PbZrO₄ (#88) / HSE06 hybrid DFT / calculated smallest direct gap: 2.97 eV
Ba₂MgO₃ (#15) / HSE06 hybrid DFT / calculated smallest direct gap: 5.10 eV / mass per unit volume: 5.44 g cm⁻³ / energy relative to competing phases: 30 meV per atom